PdHg3Mn4 (space group Im-3m, No. 229) by MACE-MPA-0 (machine-learned potential) => ΔEf 0.18 eV/atom
ordered Sn0.4Ge0.6S0.2Se0.8 (space group Cm, No. 8) by PET-OMat-S (machine-learned potential) (remark: without LO-TO splitting) => highest phonon wavenumber at q = 0 (without LO–TO splitting) 227 cm⁻¹
Zn2SSe (space group P-4m2), +1.5% biaxial strain in the (001) plane, other dimensions held by DFT-PBEsol => electron effective mass 0.11 m_0
ordered Hf1.5Zr0.5N (space group Amm2, No. 38) by SCAN (remark: doubtful: it includes the strain energy of another functional's geometry) => ΔEf -1.39 eV/atom
ordered Zr0.5Ti0.5WSi2 (space group Pm, No. 6), +0.75% biaxial strain parallel to (001) by DFT-PBE => lattice parameter a 4.962 Å, b-axis length 4.012 Å, c lattice constant 6.163 Å, calculated density 8.381 g/cm³, mean nearest-neighbour distance 2.547 Å, shortest bond length from W to its first coordination sphere 2.587 Å
Sn2In3Ni3 (space group Pm, No. 6), cell parameters taken from Ni3Ag3Sn2 by DFT-PBEsol => electronic DOS in a window of about ±0.2 eV centered on the Fermi energy 0.453 states/eV per atom
ordered Mg0.5Cd0.5Te (space group P-4m2, No. 115), -1.2% uniaxial strain parallel to [001] by PBE+D3(BJ) => atomic volume 34.3 A^3/atom
ordered Ge0.5Si0.5O2 (space group Cmmm, No. 65), +1% biaxial strain parallel to (001) by DFT-PBEsol => hole conductivity effective mass (directional harmonic mean) 1.288 m_0, E_strain 1.993 meV atom⁻¹, avg. in-plane stress (+ = tension) 4.139 GPa
ordered In0.5Ga0.5P0.5As0.5 (space group Pmm2, No. 25), +1.5% biaxial strain parallel to (001) by DFT-PBE => atomic volume 25.4 A^3/atom
Sn2Ag3Pd3 (space group Pm, No. 6), cell parameters taken from Ni3Ag3Sn2 by DFT-PBEsol => electronic DOS in a window of about ±0.2 eV centered on the Fermi energy 0.407 states/eV per atom
Cu11Ag3Ni2 (space group P3m1, No. 156) by vdW-DF (remark: doubtful: it includes the strain energy of another functional's geometry) => ΔEf 0.24 eV/atom
L12 Pt3Ti by DFT (LDA) => ΔEf -0.89 eV/atom